w-AlN, Cr substituting for Al (Cr(Al)), charge -1, spin 2, about C3v symmetry, nucleus: N with 4 Al at 1.87 to 1.90 Å, 4.8 Å from the atom with the most spin, mean of 6 alike / r²SCAN on HSE06 geometries / ¹⁴N NQCC: -0.32 MHz / spin density integrated over the atom's Voronoi cell: 0.004 electrons
monoclinic HfO2, defect pair of an interstitial N atom and Nb substituting for Hf (N(i)–Nb(Hf)), charge +1, spin 1/2, about C1 symmetry, nucleus: N with 1 O at 1.33 Å, 1 Nb at 2.09 Å and 2 Hf at 2.21 to 2.46 Å, part of the defect and with the most spin / HSE06 (remark: this charge is never the stable one; the sign means little, as η is near 1) / ¹⁴N NQCC: -4.33 MHz / asymmetry of the EFG tensor: 0.92
α-GaN, defect pair of Zn substituting for Ga and Li substituting for Ga (Zn(Ga)–Li(Ga)), charge -1, spin 1, about Cs symmetry, nucleus: N with 2 Ga at 1.92 Å, 1 Zn at 2.00 Å and 1 Li at 2.19 Å, 3.56 Å from the atom with the most spin / r²SCAN on HSE06 geometries / ¹⁴N NQCC: 3.88 MHz / spin density integrated over the atom's Voronoi cell: 0.708 electrons
cubic BN (F-43m, #216), defect pair of C substituting for B and C substituting for B (C(B)–C(B)), charge +1, spin 1/2, about Cs symmetry, nucleus: N with 1 C at 1.42 Å and 2 B at 1.53 Å, 2.09 Å from the atom with the most spin / HSE06 (remark: the sign means little, as η is near 1) / ¹⁴N NQCC: 3.46 MHz / asymmetry of the EFG tensor: 0.96
orthorhombic Si2N2O (Cmc2_1, #36), defect pair of B substituting for Si and B substituting for Si (B(Si)–B(Si)), charge -1, spin 1/2, about C1 symmetry, nucleus: N with 1 B at 1.59 Å and 2 Si at 1.71 to 1.73 Å, 2.64 Å from the atom with the most spin / r²SCAN on HSE06 geometries / ¹⁴N NQCC: -2.38 MHz / spin density integrated over the atom's Voronoi cell: 0.041 electrons
β-Si3N4, Pd substituting for Si (Pd(Si)), charge -2, spin 1, about Cs symmetry, nucleus: N with 2 Si at 1.66 Å and 1 Pd at 2.05 Å, 2.05 Å from the atom with the most spin / r²SCAN on HSE06 geometries / ¹⁴N NQCC: -1.96 MHz / spin density integrated over the atom's Voronoi cell: 0.178 electrons
bixbyite In2O3 (Ia-3), N on O's site next to Zn on In's site, charge +2, spin 1, on the In site with 6 O at a mean 2.19 Å, about C1 symmetry, nucleus: N with 1 O at 1.26 Å and 1 Zn at 2.21 Å, part of the defect and with the most spin / r²SCAN on HSE06 geometries / ¹⁴N NQCC: 2.11 MHz / spin density integrated over the atom's Voronoi cell: 1.192 electrons
HfSiO4 (I41/amd), B on Si's site next to N on O's site, charge +3, spin 1/2, about C1 symmetry, nucleus: N with 1 O at 1.17 Å, part of the defect and with the most spin / r²SCAN on HSE06 geometries / ¹⁴N NQCC: 6.89 MHz / spin density integrated over the atom's Voronoi cell: 0.702 electrons
4H-SiC (P63mc), Cl on C's site next to N on C's site, 4H polytype, charge -1, spin 1/2, on the hexagonal site of C and the hexagonal site of C, about C1 symmetry, nucleus: N with 3 Si at 1.75 to 1.78 Å, part of the defect, 3.54 Å from the atom with the most spin / r²SCAN on HSE06 geometries / ¹⁴N NQCC: -2.07 MHz / spin density integrated over the atom's Voronoi cell: 0.003 electrons
bixbyite Y2O3, defect pair of N substituting for O and Ge substituting for Y (N(O)–Ge(Y)), charge +1, spin 1/2, on the Y site with 6 O at a mean 2.28 Å, about C1 symmetry, nucleus: N with 1 Ge at 1.86 Å and 3 Y at 2.54 to 2.64 Å, part of the defect and with the most spin / PBEsol on HSE06 geometries (remark: the sign means little, as η is near 1) / ¹⁴N NQCC: -4.42 MHz